DFT results

## O vacancy near the Al2O3/As-terminated In0.5Ga0.5As(001) interface, located 1.8 Å into the amorphous Al2O3 film from interface 1, the upper As-terminated (001) In0.5Ga0.5As surface, bonded to 4 Al atoms
HSE06 results
remark: one site in one model; one charge is only metastable; the glass itself may hold the carrier; this method missed its lab check
vertical level above valence band of In0.5Ga0.5As (charge -2 to -1): 0.37 eV
relaxation energy after the vertical transition (charge -2 to -1): 0.53 eV
mass-weighted displacement ΔQ between the charge states (-1/-2): 4.1 amu^½ Å